First-principles data

crystal	space group	case	functional	D(E) averaged from about 0.4 eV below to about 0.4 eV above EF [states/eV per atom]
TiCoSi	P6̄2m	Cu-on-Si substitution (next to 6 Co and 3 Ti), 1 in 9	HSE06	0.381
LaTiPO	P4/nmm	Zr substituting for La, 1 in 8	MS-PBEl	0.472
Ti₃Cr₃Si₂	R32	-	LDA (VWN)	1.201
AuIn2	P31m	Pd substituting for Au (site 1 of 2), 1 in 9	GGA-PBEsol	0.414